Compound; Space group; Theory; Result
Mg2HfIr3; Cmmm; r2SCAN; "Im ε_inter at ħω = 0.5 eV 31; Im ε_inter at ħω = 0.75 eV 15; Im ε_inter at ħω = 1 eV 15; Im ε_inter at ħω = 1.25 eV 20; Im ε_inter at ħω = 1.5 eV 28; Im ε_inter at ħω = 2 eV 17"
Sr3Lu4O9; R32; r2SCAN; "per-atom electron population of the occupied Lu(5d) states 1.3; centroid of the occupied Lu 5d PDOS (E_VBM = 0) -2.41 eV; per-atom electron population of the occupied Lu(4f) states 14; centroid of the occupied Lu 4f PDOS (E_VBM = 0) -1.61 eV; per-atom electron population of the occupied O(2p) states 5.1; centroid of the occupied O 2p PDOS (E_VBM = 0) -1.81 eV"
Zn2AsI; I-42d; r²SCAN+rVV10; volume per atom 26.8 A^3/atom
Ca6Sn2O; Fm-3m; r2SCAN; "per-atom electron population of the occupied Sn(5s) states 1.7; centroid of the occupied Sn 5s PDOS (E_VBM = 0) -6.85 eV; per-atom electron population of the occupied Sn(5p) states 4.5; centroid of the occupied Sn 5p PDOS (E_VBM = 0) -1.42 eV; per-atom electron population of the occupied O(2p) states 5.4; centroid of the occupied O 2p PDOS (E_VBM = 0) -5.08 eV"